Computed values

When cubic MgNi6ZnN2 (space group Fm-3m, #225) is calculated with PBEsol with the coupling to phonons, the electronic heat capacity coefficient γ_el is 29.37 mJ/(mol K²).